With B2GP-PLYP-D3(BJ)//ωB97X-D3(BJ), we obtain for gaseous CoCl2(OH) (name: dichloro(hydroxo)cobalt) (remark: not checked against measurements) a vertical IP of 11.35 eV, an AIE (cation rearranges) of 10.45 eV, a vertical electron affinity of 3.59 eV and an EA_adiab of 3.96 eV.

Calculations on gaseous CH2=CMeCOOMe (name: methyl methacrylate) with B2GP-PLYP-D3(BJ)//ωB97X-D3(BJ) yield a vertical IP of 9.98 eV and an AIE of 9.43 eV.